When a surface W atom (bonded to 10 W, and to Si of the adsorbate; level with the adsorbate-free surface's top heavy atom) beside reacted Si(OEt)4 (split into C6H15O3Si (on W) and C2H5O (on W)) on bare W(110) slab (0.88 nm⁻² coverage) is calculated with RPBE ΔSCF on r²SCAN+rVV10 geometries (remark: its lab check passed, but had no case like this; other products may be lower), the W 4f7/2 core-electron binding energy (CEBE) from EF on a scale anchored to one measured line is 30.89 eV and the W 4f7/2 core-level shift with respect to the substrate line is -0.51 eV.